Computed values

| compound | case | functional | remark | result |
|---|---|---|---|---|
| B-for-Si substitution at the Ru(0001)/Si-terminated CoSi₂(111) CSL interface | Γ = 1/0.86 atoms/nm², 7:13 interface supercell, twisted by 5.2°, Ru lattice strained 2% and 2% | RPBE | not checked against measurements; an idealized interface, with no sites tried inside the Ru | energy of the solute at its most stable segregation site minus that on a substitutional site in bulk CoSi₂ -1.01 eV |
| half-Heusler MgNiBi | - | PBEsol + Boltzmann transport with electron-phonon scattering | the same calculation in r2SCAN missed its lab check on Hall coefficients for a constant mean free path | ordinary Hall effect (OHE) coefficient at 295 K (weak field, negative for electrons) 2.06 ×10⁻¹⁰ m³/C; lattice-scattering-limited Hall mobility at 295 K 21 cm²/(V s) |
| breaking of the Si-N bond in a cluster model of SiCN, Si(CH₃)₂(NH₂)-NHSiH₃, by HF with H₃O⁺ participation in the aqueous phase | associative reaction path, 1 M etchant as a preformed complex, 3 added explicit waters | LC-ωPBE-D3(BJ)/SMD//B3LYP-D4 | this method missed its lab check; ωB97M-V's Si-N barriers are far below those from measured etch rates | ΔG‡(25 °C, largest rise from reactants or any earlier minimum) 28.9 kJ mol⁻¹; log10 k (Eyring, per bond, k in s⁻¹, 25 °C, 1 M preassociated etchant) 7.7 |
| densified amorphous SiO2 | one NH3 molecule, at one cell's lowest site, centred 2.37 Å from the nearest atom of the undisturbed glass, closest contact N to Si 2.05 Å, at rest | r2SCAN+rVV10 | the glass is a bond-switching model | highest harmonic vibrational wavenumber of the guest in the rigid glass 3540 cm^-1; harmonic wavenumber ν̃ of the 2nd highest guest mode in a rigid glass matrix 3520 cm^-1; harmonic wavenumber ν̃ of the 3rd highest guest mode in a rigid glass matrix 3420 cm^-1; rigid-host harmonic frequency ω of guest mode 4 (in descending order of frequency) 1620 cm^-1; rigid-host harmonic frequency ω of guest mode 5 (in descending order of frequency) 1600 cm^-1; rigid-host harmonic frequency ω of guest mode 6 (in descending order of frequency) 1300 cm^-1 |
| rupture of the Si–N linkage of Si(NH₂)₂F–NH₂ (a molecular model of silicon nitride) on reaction with the F⁻ ion in water | associative alternative to the lowest reaction path identified, at 1 M etchant with 3 more explicit waters | ωB97M-V/C-PCM//B3LYP-D4 | this method missed its lab check; ωB97M-V's Si-N barriers are far below those from measured etch rates | ΔG‡(25 °C, largest rise from reactants or any earlier minimum) 84.4 kJ mol⁻¹ |
| In₂O₃ in the amorphous state | 72 In atoms, non-defective cell, melt-quench realization 2 | DFT-r2SCAN | not checked against measurements; a learned potential made the glass | standard deviation of the initial-state In 1s core-level shift across atoms 0.24 eV; min. In 1s ΔEB (initial state, vs. mean) -0.58 eV; largest positive deviation of the initial-state In 1s core-electron binding energy (CEBE) from its mean over the atoms 0.56 eV |
| H interstitial near the amorphous HfO₂/amorphous InGaZnO₄ interface | amorphous InGaZnO₄ layer, 5.4 Å away from interface 2, bonded to 1 oxygen atom(s) when the charge is +1 and 1 when it is -1 | HISS | one site in one model; shallow levels aren't counted; its depth differs with its charge | stable defect charge from VBM to CBM of amorphous InGaZnO₄ 1 e |
| AlN(101̄0) passivated with one NH₂ group on every outermost Al and one H atom on every outermost N | band of the Al-N stretch of NH2 bonded to Al (mixed with the motion of the slab's own bonds; 2 modes per cell) at the reacting site before the step N-H* + SiMe3(NMe2) → N-SiMe3* + HNMe2, cell area 0.9 nm² | DFT-PBEsol | - | harmonic band position averaged over modes with intensities as weights 707 cm^-1 |